## Ni5Al4As [P4/mmm, #123]
r²SCAN results
ρ_calc: 6.57 g/cm3
energy above the convex hull of competing phases: 98 meV per atom
cohesive energy: 4.55 eV atom⁻¹
density of states at the Fermi energy: 0.38 per eV per atom

## YTaON2 [Ama2, #40]
r²SCAN results
ρ_calc: 8.62 g/cm3
energy above the convex hull of competing phases: 67 meV per atom
cohesive energy: 7.08 eV atom⁻¹

## PrTiGe [P4/nmm, #129]
r²SCAN results
ρ_calc: 6.26 g/cm3
density of states at the Fermi energy: 0.64 per eV per atom

## MoNi3Ge4 [Pm]
r²SCAN results
ρ_calc: 8.24 g/cm3
energy above the convex hull of competing phases: 118 meV per atom
cohesive energy: 4.50 eV atom⁻¹
density of states at the Fermi energy: 0.45 per eV per atom

## LiIrBi [P4/nmm, #129]
r2SCAN+rVV10 results
ρ_calc: 11.95 g/cm3
cohesive energy: 4.15 eV atom⁻¹
density of states at the Fermi energy: 0.50 per eV per atom

## MgPtCu [Pnma, #62]
r²SCAN results
ρ_calc: 10.86 g/cm3
cohesive energy: 4.25 eV atom⁻¹
density of states at the Fermi energy: 0.326 per eV per atom

## ScIr3B4 [P63/m, #176]
r²SCAN results
ρ_calc: 12.84 g/cm3
energy above the convex hull of competing phases: -44 meV per atom
cohesive energy: 6.90 eV atom⁻¹
density of states at the Fermi energy: 0.11 per eV per atom

## schafarzikite-type ZnSb2O4
r²SCAN results
ρ_calc: 5.68 g/cm3
energy above the convex hull of competing phases: -9 meV per atom
cohesive energy: 4.01 eV atom⁻¹

## Ho4Ru4Ir4Si8H [Fmm2, #42], spin polarization neglected
r²SCAN results
ρ_calc: 10.43 g/cm3
density of states at the Fermi energy: 0.267 per eV per atom

## Ba3Se2F2 [R-3m, #166]
r2SCAN+rVV10 results
ρ_calc: 5.01 g/cm3
energy above the convex hull of competing phases: 30 meV per atom
cohesive energy: 5.13 eV atom⁻¹

## K6CuAsO2 [Cmmm, #65]
r2SCAN+rVV10 results
ρ_calc: 2.65 g/cm3
cohesive energy: 2.75 eV atom⁻¹

## NaSbF4 [Cmm2]
r²SCAN results
ρ_calc: 3.60 g/cm3
experiment: NaSbF4 (P21/c): density 3.85 g/cm³ (calculated from measured unit cell, X-ray cell)

## TlCrVO7 [P1, #1]
r2SCAN+U results
ρ_calc: 4.36 g/cm3
energy above the convex hull of competing phases: 30 meV per atom

## Ca3(CN2)S2 [P-3m1, #164]
r²SCAN results
ρ_calc: 2.46 g/cm3
energy above the convex hull of competing phases: 26 meV per atom
cohesive energy: 5.39 eV atom⁻¹

## RbSiN2H [Cmce, #64]
r2SCAN+rVV10 results
ρ_calc: 3.57 g/cm3
energy above the convex hull of competing phases: -20 meV per atom
cohesive energy: 4.36 eV atom⁻¹

## PbThF6 [P-6m2, #187]
r2SCAN+rVV10 results
ρ_calc: 8.21 g/cm3
energy above the convex hull of competing phases: 36 meV per atom
cohesive energy: 5.58 eV atom⁻¹

## PrScPt [I4/mmm, #139]
r²SCAN results
ρ_calc: 8.64 g/cm3
energy above the convex hull of competing phases: 19 meV per atom
density of states at the Fermi energy: 1.21 per eV per atom

## ScBH [R-3m]
r²SCAN results
ρ_calc: 3.34 g/cm3
energy above the convex hull of competing phases: 56 meV per atom
cohesive energy: 4.95 eV atom⁻¹
density of states at the Fermi energy: 0.28 per eV per atom

## TlInCl6 [C2, #5]
r2SCAN+rVV10 results
ρ_calc: 4.09 g/cm3
energy above the convex hull of competing phases: 1 meV per atom
cohesive energy: 2.81 eV atom⁻¹

## CsMoO2(PO4) [Fddd, #70]
r²SCAN results
ρ_calc: 4.16 g/cm3
energy above the convex hull of competing phases: -12 meV per atom
cohesive energy: 5.30 eV atom⁻¹

## TiPtAl5 [P4/mmm, #123]
r²SCAN results
ρ_calc: 5.49 g/cm3
energy above the convex hull of competing phases: 79 meV per atom
cohesive energy: 4.63 eV atom⁻¹
density of states at the Fermi energy: 0.40 per eV per atom

## K2ZrTeO6 [Fm-3m]
r²SCAN results
ρ_calc: 5.04 g/cm3
energy above the convex hull of competing phases: -60 meV per atom
cohesive energy: 4.94 eV atom⁻¹

## C11b TaNi2
GGA-PBE results
ρ_calc: 12.45 g/cm3
energy above the convex hull of competing phases: -3 meV per atom
cohesive energy: 6.23 eV atom⁻¹
density of states at the Fermi energy: 0.44 per eV per atom

## MoSe2 [P-62c, #190]
optB86b-vdW results
ρ_calc: 6.57 g/cm3
energy above the convex hull of competing phases: 13 meV per atom
experiment: MoSe2 (P63/mmc): density 6.9 g/cm³

## OsRh2Ir2 [C2/m, #12]
r²SCAN results
ρ_calc: 18.58 g/cm3
energy above the convex hull of competing phases: 25 meV per atom
cohesive energy: 6.65 eV atom⁻¹
density of states at the Fermi energy: 0.98 per eV per atom

## TlHf2ZrS6 [Cm, #8]
r²SCAN results
ρ_calc: 5.19 g/cm3
energy above the convex hull of competing phases: -3 meV per atom
cohesive energy: 5.47 eV atom⁻¹
density of states at the Fermi energy: 0.32 per eV per atom

## BaSrHf2O6 [I-42m]
r²SCAN results
ρ_calc: 7.96 g/cm3
cohesive energy: 7.00 eV atom⁻¹

## Sr3AlO4F [I4/mcm, #140]
r²SCAN results
ρ_calc: 4.87 g/cm3
energy above the convex hull of competing phases: -30 meV per atom
cohesive energy: 5.71 eV atom⁻¹

## Ba3Rh7B6 [F222, #22]
r²SCAN results
ρ_calc: 8.13 g/cm3
energy above the convex hull of competing phases: 32 meV per atom
cohesive energy: 5.60 eV atom⁻¹
density of states at the Fermi energy: 0.36 per eV per atom

## SmRu2CP [Cmcm, #63]
r²SCAN results
ρ_calc: 8.81 g/cm3
energy above the convex hull of competing phases: -38 meV per atom
density of states at the Fermi energy: 0.31 per eV per atom

## LiBiO3 [R-3, #148]
r²SCAN results
ρ_calc: 7.05 g/cm3
energy above the convex hull of competing phases: 47 meV per atom
cohesive energy: 3.77 eV atom⁻¹

## Li2HfBr6 [P-31m, #162]
r2SCAN+rVV10 results
ρ_calc: 4.86 g/cm3
cohesive energy: 3.71 eV atom⁻¹